First-principles data

formula & space group & case & method & remark & result \\
\hline
TiIrCoAl & P4mm & (110) surface, 6.4 Å film & MACE-MPA-0 (machine-learned potential) & - & surface energy γ 1.84 J m⁻² \\
tetragonal hafnium tin oxide HfSnO$_{4}$ & P-42$_{1}$m & neutral H interstitial (H$_\text{i}$), 24-site supercell, all Δμ = 0 relative to the elemental phases & PBEsol & - & energy of formation 1.17 eV \\
orthorhombic intermetallic MoPt$_{3}$ & Pmmm & (110)-oriented surface, thickness t = 6.8 Å & HSEsol & - & vacuum work function 5.53 eV \\
tetragonal niobium silicide Nb$_{2}$Si & I4/mcm & - & PBEsol & - & average DOS within approximately ±0.4 eV of the Fermi level 0.710 states/eV per atom \\
CsCl-type ScPd & - & substitutional Ag impurity at the Pd site (AgPd), with 12.5% silver & SCAN & doubtful & average DOS within approximately ±0.4 eV of the Fermi level 0.587 states/eV per atom \\
monoclinic cesium silver chloride Cs$_{2}$AgCl$_{7}$ & C2/m & neutral vacancy on the Cl sublattice (VCl) (4-fold site), supercell of 30 atoms & HSE06 & - & M$_{tot}$ per cell 1 Bohr magnetons \\
hexagonal intermetallic ScAgGa & P6$_{3}$/mmc & (11-20)-oriented surface, thickness t = 4.4 Å & r²SCAN+rVV10 & - & average DOS within approximately ±0.2 eV of the Fermi level 0.751 states/eV per atom \\
tetragonal yttrium ruthenium cobalt silicide Y$_{2}$Ru$_{3}$CoSi$_{4}$ & P-4m2 & neutral vacancy on the Ru sublattice (VRu) (site 2 of 3), 30-site supercell, all Δμ = 0 relative to the elemental phases & r2SCAN & - & energy of formation 2.49 eV \\